DFT results

Crystal & Symmetry & Case & Method & Near-Fermi-level density of states (DOS, window half-width ≈ 0.2 eV) [states/eV per atom] & Average electron speed at the Fermi level [10⁵ m/s] & ΔE vs. the undeformed cell [meV/atom] & Tension-positive uniaxial stress [GPa] \\
\hline
Pd3In & Pm-3m & +1.6% uniaxial strain along [110], other dimensions held & mBEEF & 0.791 & 3.652 & 2.698 & 3.342 \\